r2SCAN run on Hf2Ti3Ga4 [P21/c], (10-2) surface finished: specific surface energy = 2.1 J m⁻²
r2SCAN run on triclinic Ag5Au3S4 [#1] finished: mean atomic volume = 23 Å³/atom
r2SCAN+rVV10 run on tetragonal HgZnSn2Sb4 [#82] finished: mean atomic volume = 33 Å³/atom
r2SCAN run on monoclinic VMo2 [#12] finished: enthalpy of formation = -0.1 eV/atom
G0W0 with the Bethe-Salpeter equation (from r2SCAN) run on ilmenite-type ZnTiO3 [#148] finished: calculated optical gap E_opt from G_0W_0 plus the Bethe-Salpeter equation = 4.55 eV, lowest direct excitonic transition energy from G₀W₀ and the Bethe–Salpeter equation = 4.57 eV, calculated binding energy of the exciton associated with the optical gap = 0.51 eV; vs measured: band gap = 3.1 eV
r2SCAN run on tetragonal CaIr2GaGe [#129] finished: enthalpy of formation = -0.7 eV/atom
r2SCAN+rVV10 run on triclinic Ag8Hg16In7ZrSe32 [#1] finished: density = 6.87 g/cm³, energy relative to the most stable decomposition products = 54 meV/atom, cohesive energy per atom = 2.68 eV/atom, DOS(E_F) = 0.05 per eV per atom
the study of a defect (r2SCAN, along one configuration coordinate) run on tetragonal MgBeSi2P4 [#82], Si-site Bi finished: full width at half maximum of the defect emission at room temperature = 0.23 eV, defect Huang-Rhys factor S = 4.0
r2SCAN run on orthorhombic Y3SiS2 [#71] finished: shear modulus G = 58 GPa, E = 142 GPa
r2SCAN run on hexagonal BaIr3Ge2 [#191], elements: metals finished: minimum swap energy ΔE_swap over pairs of unlike atoms = 2.73 eV
RPBE run on orthorhombic Sc3Cu4Si4 [#71], (121)-oriented surface finished: RPBE adsorption energy of H = -0.372 eV
r2SCAN+rVV10 run on Gd2SBr2 [R-3m], (0001) surface finished: specific surface energy = 0.1 J m⁻²
a hydrogen-like model (on r2SCAN+rVV10's band mass) run on cubic ordered InSb0.75As0.25 [#215], In-site Cd (remark: a hydrogen-like estimate) finished: ionization energy of the deepest defect level, measured from the nearer band edge = 0.02 eV, Cd acceptor level above the valence band maximum = 0.02 eV
r2SCAN run on cubic W3Cr [#225], (221)-oriented surface finished: specific surface energy = 3.6 J m⁻²
HSE06 run on Cd2Al2S5 [R3m] finished: calculated band gap = 2.1 eV
r2SCAN run on monoclinic TaSi15C16 [#8], (111)-oriented surface finished: specific surface energy = 2.5 J m⁻²